Calculated properties

According to GGA-PBEsol, Mg2Ag2In in R3m (wavelength: 300, thickness: 10) has a plasma energy (minimum over polarisation directions) of 6.03 eV, a ratio of the two largest principal plasma energies (smaller/larger) of 1, a R(300 nm) of 79 %, a localized surface plasmon resonance quality factor −ε1/ε2 at 300 nm of 2.82, a L* of 91 and a color coordinate a* of -1.
According to r²SCAN, DyTaOs2 in Fm-3m has a mean atomic volume of 17.4 Å3/atom.
According to r²SCAN+rVV10, cinnabar-type HgSe in P3121 has a lowest optical phonon frequency at Γ of 30 cm⁻¹ and an ω_max(Γ) with LO–TO splitting of 231 cm⁻¹.
According to G₀W₀@r²SCAN (with r²SCAN's spin-orbit coupling added), CsAgO in I4/mmm has a calculated Eg^dir (G0W0+SOC) of 3.11 eV and a calculated Eg,dir − Eg (G0W0+SOC) of 0.00 eV.
At the HSE level, monoclinic GaAlO3 in C2/m shows a net spin moment of 0.00 μB per atom.
Measurements on Hg(SCN)2 (C2/m) find a density of 3.71 g/cm³. At the r²SCAN+rVV10 level, Hg(SCN)2 in C2/m shows a ρ of 3.93 g/cm^3, an energy above the convex hull of competing phases of 367 meV atom⁻¹ and a cohesion energy of 4.27 eV/atom.
According to r²SCAN, ordered LuOI0.5Br0.5 in P4/nmm has an electron effective mass m* of 2.07 m_0.
At the PBEsol, harmonic level, TlPaO4 in R-3m shows a lowest Γ-point optical phonon frequency (PBEsol, negative if imaginary) of 75 cm⁻¹, a highest Γ-point phonon frequency without LO-TO splitting (PBEsol) of 523 cm⁻¹, a min ωph(q) over cell-doubling q (PBEsol, < 0 if imaginary) of 51 cm⁻¹, a PBEsol frequency of the most unstable phonon mode (negative, or 0 if no mode is unstable) of 0 cm⁻¹, an upper edge of the PBEsol phonon spectrum of 671 cm⁻¹ and an average phonon frequency (PBEsol) of 281 cm⁻¹.
At the r²SCAN level, MgIrSb in F-43m shows an electrical resistivity due to phonon scattering at 300 K in the direction of highest conductivity, calculated with r²SCAN of 15.41 μΩ-cm, a r2SCAN electrical resistivity anisotropy ratio (max/min) of 1, a r2SCAN electron-phonon resistivity at 77 K in the Ziman approximation of 3.02 μΩ-cm, a r2SCAN phonon-limited TCR at 300 K of 0.35 % per K, a Drude relaxation time at 300 K (r2SCAN) of 7.5 fs and a r2SCAN plasma frequency of 6.51 eV.
At the HSE level, BaCuSi2P3 in P21/m shows a calculated minimum vertical gap between the valence and conduction bands of 1.72 eV.
At the optB86b-vdW level, Ba2LaP2 in P-3m1 shows a calculated electronic band gap of 0.00 eV.
According to r²SCAN+rVV10, RbB2F7 in P-421m has a formation enthalpy of -3.17 eV/atom.